DFT results

r2SCAN predicts that Hf2ZrTiO8 (Cm) ((010) plane strained biaxially by -3%, remaining dimensions unchanged) has a theoretical band gap of 3.5 eV. LDA predicts that D019 Ti3Ga (P63/mmc) (+0.75% biaxial strain in the (0001) plane) has a theoretical band gap of 0.0 eV. PBE gives SrCaSTe (R3m) (+2% uniaxial strain along [0001]) a theoretical band gap of 1.5 eV. PBEsol predicts that V6SiAs (Pm-3) has a theoretical band gap of 0.0 eV. PBE gives epsilon-Ag3Sn (Pmmn) (+0.8% uniaxial strain along [001]) a theoretical band gap of 0.0 eV. When unstrained Ag3Sn (Pmmn) is measured, the band gap is 0 eV (a metal, no gap). RPBE+D3(BJ) predicts that Ga2AlP3 (P3m1) has a theoretical band gap of 1.7 eV. LDA predicts that lithium hexafluorohafnate (P-31m) has a theoretical band gap of 7.6 eV. PBE predicts that NaZnP (P4/nmm) (+1.5% uniaxial strain parallel to [001]) has a theoretical band gap of 0.9 eV.